DFT results

| formula | symmetry | functional | result |
|---|---|---|---|
| PdF4 (palladium tetrafluoride) | R3 | DFT (r2SCAN) | calculated bandgap 1.24 eV |
| HfSc4SrN6 | P-3m1 | DFT (r2SCAN) | magnetic moment per atom 0.00 μB per atom |